Computed values

HfMoO5 [C2/m], -2.4% uniaxial strain along [100] | r²SCAN | energy relative to the unstrained structure 4.029 meV atom⁻¹ | applied uniaxial stress (σ > 0 for tension) -3.672 GPa
ordered In0.75Ga0.25As [R3m, No. 160], -0.8% isotropic strain within the (0001) plane | LDA | energy relative to the unstrained structure 1.374 meV atom⁻¹ | average in-plane normal stress (+ tensile, − compressive) -1.028 GPa
LiInSn2O6 [Pmm2, No. 25], -1.5% equibiaxial strain in (001), other strain components zero | PBEsol | energy relative to the unstrained structure 6.138 meV atom⁻¹ | average in-plane normal stress (+ tensile, − compressive) -4.441 GPa
ordered Ge0.625Si0.375 [P3m1, No. 156], uniaxial [1-100] strain of +1.6% | SevenNet-0 (machine-learned potential) | energy relative to the unstrained structure 1.331 meV atom⁻¹ | applied uniaxial stress (σ > 0 for tension) 1.199 GPa
ScTlS2 [P63/mmc, No. 194], under +5.4% shear between [0001] and [1-100] | SevenNet-0 (machine-learned potential) | energy relative to the unstrained structure 2.555 meV atom⁻¹ | stress in shear 0.629 GPa
Co3Ni2Si10 [C2/m, No. 12], uniaxial [100] strain of -2% | GFN1-xTB (tight binding) | energy relative to the unstrained structure 2.300 meV atom⁻¹ | applied uniaxial stress (σ > 0 for tension) -2.687 GPa
Cu2In2SSe3 [C2, No. 5], +4.5% equibiaxial strain in (100), other strain components zero | PET-MAD-S 1.6 (machine-learned potential) | energy relative to the unstrained structure 34.72 meV atom⁻¹ | average in-plane normal stress (+ tensile, − compressive) 4.742 GPa
tetragonal lead titanate, [110] axis strained by +2.4%, remaining dimensions unchanged | LDA | energy relative to the unstrained structure 6.683 meV atom⁻¹ | applied uniaxial stress (σ > 0 for tension) 7.264 GPa
MgZn5S4Te2 [P3m1, No. 156], +1.5% isotropic strain within the (0001) plane | PET-OMAD-S (machine-learned potential) | energy relative to the unstrained structure 3.540 meV atom⁻¹ | average in-plane normal stress (+ tensile, − compressive) 1.631 GPa
AuCu3Sn4 [P2/m, No. 10], +1.6% equibiaxial strain in (001), other strain components zero | PBE (remark: doubtful) | energy relative to the unstrained structure 4.441 meV atom⁻¹
Fe5Co2Pt2Ni [P4/mmm], -1% uniaxial strain along [110] | SevenNet-l3i5 (machine-learned potential) (remark: doubtful: it relaxed to a cell whose proportions differ from the given one's by over 8%) | energy relative to the unstrained structure 0.222 meV atom⁻¹ | applied uniaxial stress (σ > 0 for tension) -0.557 GPa
Ba2H3NO6 [P-62m, No. 189], [0001] axis strained by +2%, remaining dimensions unchanged | PET-MAD-S 1.6 (machine-learned potential) | energy relative to the unstrained structure 1.497 meV atom⁻¹ | applied uniaxial stress (σ > 0 for tension) 1.796 GPa
HfSn2SSe5, free-standing 2D crystal, uniaxial ε = +1% along the shortest lattice translation | PBE | energy relative to the unstrained structure 0.762 meV atom⁻¹ | σ_2D (uniaxial, tensile positive) 0.592 N/m
Al2NP [R3m, No. 160], uniaxial [1-100] strain of -0.8% | r²SCAN | energy relative to the unstrained structure 0.511 meV atom⁻¹ | applied uniaxial stress (σ > 0 for tension) -1.393 GPa
WC-type VN [P-6m2], +2% uniaxial strain along [1-100] | SevenNet-l3i5 (machine-learned potential) | energy relative to the unstrained structure 4.643 meV atom⁻¹ | applied uniaxial stress (σ > 0 for tension) 8.585 GPa
tin diselenide, free-standing 2D crystal, +2.4% equibiaxial in-plane strain | revPBE | energy relative to the unstrained structure 9.914 meV atom⁻¹ | average in-plane stress σ_2D (+ tensile, − compressive) 1.504 N/m
In3GaN4 [P3m1], +0.5% biaxial strain in the (0001) plane | GFN1-xTB (tight binding) | energy relative to the unstrained structure 0.355 meV atom⁻¹ | average in-plane normal stress (+ tensile, − compressive) 0.703 GPa
gallium selenide [I4/mcm, No. 140], [110] axis strained by +2.4%, remaining dimensions unchanged | r²SCAN | energy relative to the unstrained structure 1.745 meV atom⁻¹ | applied uniaxial stress (σ > 0 for tension) 1.150 GPa
NaCl-type barium telluride, uniaxial [111] strain of -4.5% | PBEsol | energy relative to the unstrained structure 7.557 meV atom⁻¹ | applied uniaxial stress (σ > 0 for tension) -1.194 GPa
beta-lithium nitride, +2.25% isotropic strain within the (10-10) plane | LDA | energy relative to the unstrained structure 3.664 meV atom⁻¹ | average in-plane normal stress (+ tensile, − compressive) 3.641 GPa
Ag2CuSn [P21/m, No. 11], +1% isotropic strain within the (001) plane | PET-MAD-S 1.6 (machine-learned potential) | energy relative to the unstrained structure 0.600 meV atom⁻¹ | average in-plane normal stress (+ tensile, − compressive) 0.548 GPa
CoPtNi [Imm2, No. 44], [100] axis strained by +1.5%, remaining dimensions unchanged | EAM (force field) | energy relative to the unstrained structure 2.414 meV atom⁻¹ | applied uniaxial stress (σ > 0 for tension) 4.207 GPa
bismuth telluride, free-standing 2D crystal, -1% equibiaxial in-plane strain | PBE | energy relative to the unstrained structure 1.568 meV atom⁻¹ | average in-plane stress σ_2D (+ tensile, − compressive) -0.695 N/m
ScGa3O6 [Cm, No. 8], +1% isotropic strain within the (001) plane | GFN1-xTB (tight binding) | energy relative to the unstrained structure 1.579 meV atom⁻¹ | average in-plane normal stress (+ tensile, − compressive) 2.317 GPa
ordered SnS0.5Se1.5 [P-3m1, No. 164], +1% equibiaxial strain in (0001), other strain components zero | PBE+D3 | energy relative to the unstrained structure 2.027 meV atom⁻¹ | average in-plane normal stress (+ tensile, − compressive) 1.234 GPa
InGaAlN3 [Cm, No. 8], under +1.12% shear between [001] and [010] | PET-OMAD-S (machine-learned potential) | energy relative to the unstrained structure 0.423 meV atom⁻¹ | stress in shear 0.982 GPa
Cd4HgSe5 [P3m1], -1.2% biaxial strain in the (0001) plane | CHGNet 0.3.0 (machine-learned potential) | energy relative to the unstrained structure 1.096 meV atom⁻¹ | average in-plane normal stress (+ tensile, − compressive) -0.471 GPa
calcium sulfate [F-43m, No. 216], uniaxial [111] strain of -1% | r²SCAN | energy relative to the unstrained structure 0.182 meV atom⁻¹ | applied uniaxial stress (σ > 0 for tension) -0.237 GPa
anatase titanium dioxide [I41/amd, No. 141], -3% isotropic strain within the (110) plane | Buckingham (force field) | energy relative to the unstrained structure 13.52 meV atom⁻¹ | average in-plane normal stress (+ tensile, − compressive) -6.533 GPa
ordered Ge1.5Si1.5N4 [C2, No. 5], under +1.5% shear between [010] and [001] | PET-OMAD-S (machine-learned potential) | energy relative to the unstrained structure 1.271 meV atom⁻¹ | stress in shear 2.593 GPa
BC2P [P2221, No. 17], [100] axis strained by -3.6%, remaining dimensions unchanged | SevenNet-0 (machine-learned potential) (remark: doubtful: it relaxed to a cell whose proportions differ from the given one's by over 8%) | energy relative to the unstrained structure 12.55 meV atom⁻¹ | applied uniaxial stress (σ > 0 for tension) -13.76 GPa
lithium indium telluride [R3m, No. 160], +1% isotropic strain within the (0001) plane | PET-OMat-S+D3(BJ) (machine-learned potential) | energy relative to the unstrained structure 1.134 meV atom⁻¹ | average in-plane normal stress (+ tensile, − compressive) 0.567 GPa